Computed values

compound; symmetry; system; functional; remark; result
MoSi₂; I4/mmm; H interstitial; DFT-PBEsol; not checked against measurements; "formation energy relative to that of H's most stable site (extreme Mo-rich limit, where a native defect costs no energy) 0.81 eV; formation energy relative to that of H's most stable site (extreme Si-rich limit, where a native defect costs no energy) 0.52 eV; formation energy relative to that of H's most stable site (chemical potentials midway between their two extremes) 0.00 eV"
H/Si(100)-(2×1) (1 H per dimer atom) vs a-SiO₂ (OH density 4.1 nm⁻²); -; initial uptake of (2,4-dimethylpentadienyl)(ethylcyclopentadienyl)ruthenium with no inhibitor, precursor at 10 Pa; transition-state theory on rev-vdW-DF2//r2SCAN+rVV10 (no better than guessing on published processes); "this method missed its lab check on sticking probabilities; first steps on ideal surfaces, not a film's selectivity; one patch of a glass that a learned potential made; the limits are for a further step that takes 1 s or no time; the slab has a lower form; this approach missed its lab check on selectivity; uptake on SiO2 is rough"; "lower limit of log10 of the uptake rate on H-terminated Si over that on SiO2 (150 °C) -15.8; upper limit of log10 of the uptake rate on H-terminated Si over that on SiO2 (150 °C) -6.4"
clean (110) facet of W; -; "reaction [C4H3N]H* + MoCl5 → [C4H3N]MoCl4* + HCl at a full inhibitor layer of pyrrole (bound by pyrrole → C4H4N* + ½ H2; 4.7 per nm²), 1.48 nm² cell"; r2SCAN+rVV10; "not checked against measurements; from a constrained structure, not a true saddle"; transition-state energy (relative to the separated reactants) -1.16 eV
the gas-phase dissociative electron attachment e⁻ + MoCl4(NMe2) → MoCl4 + NMe2⁻; -; -; B2GP-PLYP-D3(BJ)//ωB97X-D3(BJ); "not checked against measurements; spin-contaminated"; thermochemical threshold energy at 0 K 1.42 eV
gaseous Si(CH2tBu)F3; -; name: trifluoro(neopentyl)silane; ωB97X-D3(BJ); -; "Hirshfeld charge on the Si atom 0.57 e; Hirshfeld charge on the neopentyl ligand 0.01 e; Hirshfeld charge on each F atom -0.19 e"
diamond cubic Si; Fd-3m; vacancy of Si next to interstitial Li, charge +1, spin 1, about Cs symmetry, nucleus: Si with 4 Si at 2.35 to 2.36 Å, 3.66 Å from the atom with the most spin, mean of 2 alike; DFT-HSE06; the isotropic part lacks core polarization; "isotropic ²⁹Si hyperfine coupling a -9.09 MHz; axial ²⁹Si hyperfine coupling b (A∥ = a + 2b) -2.45 MHz"
(Y + P)-doped rutile TiO₂ (8-f.u. cell, Ti sites substituted with 1 Y and 1 P); -; lowest arrangement found, stress-free, space group P1, the ideal rutile cell's axes a ≤ b; DFT (LDA); "the same calculation in r2SCAN+rVV10 missed its lab check; the cell is polar, so this may be a frozen ferroelectric's response; undoped rutile TiO2 comes out much too soft"; "soft-mode frequency along a 89 cm-1; soft-mode frequency along b 89 cm-1; soft-mode frequency along c 189 cm-1; soft-mode share of the ionic permittivity along a 0.16; soft-mode share of the ionic permittivity along b 0.13; soft-mode share of the ionic permittivity along c 0.16"
β-Si₃N₄(0001) terminated with 6.0 NH₂ and 6.0 NH groups per nm²; -; reaction N-H* + SiMe2(NMe2)2 → N-SiMe2(NMe2)* + HNMe2 (first ligand exchange), 1.50 nm² cell; HSE06-D3(BJ)//r2SCAN+rVV10; r2SCAN+rVV10 missed its lab check on barriers; "activation barrier (from the adsorbed state) 1.73 eV; transition-state energy (relative to the separated reactants) 1.07 eV; reverse barrier (from the adsorbed products) 1.94 eV; overall barrier (largest rise from any state to a later one, desorption included) 1.73 eV"